DFT results

r²SCAN+D3(BJ) gives Al3Se2S in P3m1 (on the lattice of Ga3Se2S) a mean distance to the nearest neighbour of 2.399 Å and a mean distance from the Al site to its 4 nearest neighbours of 2.440 Å.

DFT (r2SCAN) gives A15 Ta3Au in Pm-3n (+2.4% uniaxial strain along [110], other dimensions held) a mean distance to the nearest neighbour of 2.699 Å, a shortest distance from Ta to its first shell of neighbours of 2.608 Å and a longest distance from Ta to its first shell of neighbours of 3.269 Å.

DFT (r2SCAN) predicts that FeMnLu3Sb3O14 in R-3m (in the La3MnFeSb3O14 lattice) has a mean distance to the nearest neighbour of 2.068 Å and a mean distance from the Lu site to its 8 nearest neighbours of 2.486 Å.

DFT (r2SCAN) predicts that Al2Ga3As4Sb in Cm (in the Ga3Al2P4Sb lattice) has a mean distance to the nearest neighbour of 2.401 Å and a mean distance from the As site to its 4 nearest neighbours of 2.393 Å.

DFT (r2SCAN) gives Al2Au2InP5 in C222_1 (in the InGa2Al2P5 lattice) a mean distance to the nearest neighbour of 2.376 Å and a mean distance from the Au site to its 4 nearest neighbours of 2.399 Å.

DFT (PBEsol) predicts that FeMoV in P4/nmm (in the VCrFe lattice) has a mean distance to the nearest neighbour of 2.424 Å and a mean distance from the Mo site to its 8 nearest neighbours of 2.550 Å.

DFT (r2SCAN) predicts that Sn2Sc6C in P-3m1 (in the Sc6Sn2O lattice) has a mean distance to the nearest neighbour of 2.424 Å and a mean distance from the C site to its 6 nearest neighbours of 2.213 Å.

DFT (PBEsol) gives Sc2Ba2S5 in Ima2 (in the Ba2Lu2S5 lattice) a mean distance to the nearest neighbour of 2.642 Å and a mean distance from the Sc site to its first shell of neighbours of 2.549 Å.

DFT (r2SCAN) predicts that Tl2RuCl2Br4 in C2/m (-2.25% biaxial strain in the (010) plane, other dimensions held) has a mean distance to the nearest neighbour of 2.608 Å, a shortest distance from Ru to its first shell of neighbours of 2.290 Å and a longest distance from Ru to its first shell of neighbours of 2.502 Å.

DFT (r2SCAN) predicts that MoTiNb2 in P4/mmm ([001] axis strained by +1%, remaining dimensions unchanged) has a mean distance to the nearest neighbour of 2.794 Å, a shortest distance from Ti to its first shell of neighbours of 2.881 Å and a longest distance from Ti to its first shell of neighbours of 3.347 Å.

DFT (r2SCAN) gives Zr2Pt6B in Fm-3m (on the lattice of V2Pt6B) a mean distance to the nearest neighbour of 2.265 Å and a mean distance from the Zr site to its 12 nearest neighbours of 2.855 Å.

DFT (r2SCAN) predicts that Zn3Ni2V in P4/mmm (in the NbNi2Zn3 lattice) has a mean distance to the nearest neighbour of 2.545 Å and a mean distance from the V site to its 12 nearest neighbours of 2.752 Å.

r²SCAN+D3(BJ) gives C12H16Cl2AuN4O2 in P-1 (+1.6% biaxial strain in the (001) plane, other dimensions held) a mean distance to the nearest neighbour of 1.243 Å, a shortest distance from Cl to its first shell of neighbours of 2.521 Å and a longest distance from Cl to its first shell of neighbours of 2.710 Å.

DFT (PBEsol) gives Rb2BaPb2Te4 in C2/m (on the lattice of Cs2BaPb2Te4) a mean distance to the nearest neighbour of 3.212 Å and a mean distance from the Rb site to its 14 nearest neighbours of 4.216 Å.

DFT (r2SCAN) predicts that Cu5Au in P2_1/m (in the AuZn5 lattice) has a mean distance to the nearest neighbour of 2.615 Å and a mean distance from the Cu site to its 12 nearest neighbours of 2.765 Å.

DFT (r2SCAN) gives TlCuPdZr in F-43m (in the ZrPdAuTl lattice) a mean distance to the nearest neighbour of 2.914 Å and a mean distance from the Cu site to its 8 nearest neighbours of 2.914 Å.